First-principles data

- Ca8Sb5Br [I-4, no. 82], antimony-121 Mössbauer spectra: r2SCAN+rVV10 site-averaged isomer shift δ_IS (rel. to InSb) 1.56 mm/s
- CuMnSb2Se5 [Cmc21, no. 36], antimony-121 Mössbauer spectra: r2SCAN+rVV10 site-averaged isomer shift δ_IS (rel. to InSb) -5.15 mm/s
- Nb2Fe2BiSb [Pm], 121Sb Mössbauer spectrum: r2SCAN site-averaged isomer shift δ_IS (rel. to InSb) 3.21 mm/s
- NdAuSb2 [P4/nmm, no. 129], antimony-121 Mössbauer spectra: r2SCAN+rVV10 site-averaged isomer shift δ_IS (rel. to InSb) -0.39 mm/s